Compound, Case, Theory, Remark, Defect-induced initial-state O 1s core-level shift for one atom 2.8 Å from the defect center [eV], Defect-induced initial-state O 1s binding-energy shift for one atom 3.0 Å from the defect center (lower-valued of 2 site types at that distance) [eV], "Mean initial-state O 1s core-electron binding energy shift (ΔCEBE) induced by the defect on 2 atoms lying 3.0 Å from its centre, the higher in value of 2 classes at that radius [eV]", Defect-induced initial-state O 1s core-level shift for one atom 3.1 Å from the defect center [eV], Defect-induced initial-state O 1s binding-energy shift for one atom 3.4 Å from the defect center (lower-valued of 2 site types at that distance) [eV], Defect-induced initial-state O 1s binding-energy shift for one atom 3.4 Å from the defect center (higher-valued of 2 site types at that distance) [eV]
Mo(110)/m-HfO2(010)/Mo(110) MIM structure with 5.6 added oxygen atoms per nm², "N on O's site (4.5 Å into the monoclinic HfO2(010) from the electrode's outer plane; nearest its centre are N at 0.0 Å, Hf at 2.0 Å and Hf at 2.0 Å) in a stack", PBEsol on r2SCAN geometries, atoms' shifts narrowly missed their lab check; one small model of the interface, -0.10, -0.15, -0.09, -0.11, -0.11, -0.02